Simulation summary

## CoSnO2 in P6_3/mmc, #194, at the lattice parameters of CrSnO2
HSE06 hybrid DFT results
softest optical mode frequency at q = 0 (negative if unstable): 45.60 cm^-1

## chalcopyrite AuInTe2
DFT (PBEsol) results
softest optical mode frequency at q = 0 (negative if unstable): 21.87 cm^-1
average κL at 300 K: 0.647 W m⁻¹ K⁻¹
lattice thermal conductivity perpendicular to the c axis at 300 K: 0.663 W m⁻¹ K⁻¹
lattice thermal conductivity (κxx + κyy + κzz)/3 at 300 K with one isotope per element: 0.647 W m⁻¹ K⁻¹

## Cu2NiSiO4 in P2/m, #10, -0.8% strain applied along the [001] axis
r2SCAN meta-GGA results
softest optical mode frequency at q = 0 (negative if unstable): 89.07 cm^-1

## rhombohedral ZnIn2S4 in R3m
r2SCAN+D3(BJ) results
softest optical mode frequency at q = 0 (negative if unstable): 33.43 cm^-1

## LaAg2Al3 in P6/mmm, #191
MACE-MPA-0 (machine-learned potential) results
softest optical mode frequency at q = 0 (negative if unstable): 79.44 cm^-1

## MoGeO2 in R-3m, -2% uniaxial strain along [11-20]
r2SCAN meta-GGA results
softest optical mode frequency at q = 0 (negative if unstable): 80.78 cm^-1

## MgAt2 in P4_2/nmc, #137
r2SCAN+D3(BJ) results
softest optical mode frequency at q = 0 (negative if unstable): 19.58 cm^-1

## CuIn2PSe2 in I-4m2, #119
r2SCAN meta-GGA results
softest optical mode frequency at q = 0 (negative if unstable): 51.46 cm^-1
average κL at 300 K: 9.493 W m⁻¹ K⁻¹
lattice thermal conductivity perpendicular to the c axis at 300 K: 10.26 W m⁻¹ K⁻¹
lattice thermal conductivity (κxx + κyy + κzz)/3 at 300 K with one isotope per element: 9.549 W m⁻¹ K⁻¹

## MgCdHg4Te6 in P3m1, #156, ε_biax = +0.5% in the (0001) plane
PET-OMat-S (machine-learned potential) results
softest optical mode frequency at q = 0 (negative if unstable): 16.04 cm^-1

## LaHgAsO in P4/nmm
HSE06 hybrid DFT results
softest optical mode frequency at q = 0 (negative if unstable): 33.65 cm^-1

## MoCuAl4 in I4/mmm, #139
DFT-LDA results
softest optical mode frequency at q = 0 (negative if unstable): 56.60 cm^-1

## ordered HfAuIn0.25Ga0.75 in P-43m, #215, at a pressure of 3 GPa
DFT (PBEsol) results
softest optical mode frequency at q = 0 (negative if unstable): 82.19 cm^-1

## K2Na2SiO4 in C2/m, #12
r2SCAN meta-GGA results
softest optical mode frequency at q = 0 (negative if unstable): -326.5 cm^-1

## Rh2In3 in P-3m1, #164
DFT (PBEsol) results
softest optical mode frequency at q = 0 (negative if unstable): 105.2 cm^-1
phonon-induced electrical resistivity parallel to the basal plane at 300 K: 13.62 μΩ·cm
e-ph resistivity at 300 K (I ∥ c): 18.47 μΩ·cm
EPC constant λ: 0.420
conduction-electron mean free path at 300 K: 7.588 nm

## ordered La2Se2.5S0.5 in P-1, #2
DFT (PBEsol) results
softest optical mode frequency at q = 0 (negative if unstable): 57.73 cm^-1
average electronic part of the relative permittivity: 6.740
static refractive index n(0) averaged over directions: 2.596

## CsCl-type TiRu, sheared by +4.5% between the [001] and [110] axes
vdW-DF2 results
softest optical mode frequency at q = 0 (negative if unstable): 188.1 cm^-1

## KMgZnBO3Br2 in R3, #146
PBE0 results
softest optical mode frequency at q = 0 (negative if unstable): 37.63 cm^-1

## BiGaF6 in R-3, +1% biaxial strain in the (11-20) plane
HSE06 hybrid DFT results
softest optical mode frequency at q = 0 (negative if unstable): 65.53 cm^-1

## PdSeO3 in P2_1/m, #11, ε_biax = -2.4% in the (001) plane
DFT-LDA results
softest optical mode frequency at q = 0 (negative if unstable): 95.25 cm^-1

## InAl2P2Bi in Cm, #8
r2SCAN meta-GGA results
softest optical mode frequency at q = 0 (negative if unstable): 58.07 cm^-1
average κL at 300 K: 15.73 W m⁻¹ K⁻¹
lattice thermal conductivity (κxx + κyy + κzz)/3 at 300 K with one isotope per element: 15.75 W m⁻¹ K⁻¹

## As2TlO4F in C2/m, #12
SevenNet-0 (machine-learned potential) results
remark: doubtful: it relaxed to a cell whose proportions differ from the given one's by over 8%
softest optical mode frequency at q = 0 (negative if unstable): -65.26 cm^-1

## Ti2CoAl3 in R-3m, #166
DFT (PBEsol) results
softest optical mode frequency at q = 0 (negative if unstable): 104.8 cm^-1

## Pd4Se in P-42_1c, #114, (001) in-plane biaxial strain of -3%, no out-of-plane cell relaxation
r2SCAN meta-GGA results
softest optical mode frequency at q = 0 (negative if unstable): 71.73 cm^-1

## zinc-blende GaSb in F-43m, +4.5% shear strain between [110] and [001]
r2SCAN meta-GGA results
softest optical mode frequency at q = 0 (negative if unstable): 216.9 cm^-1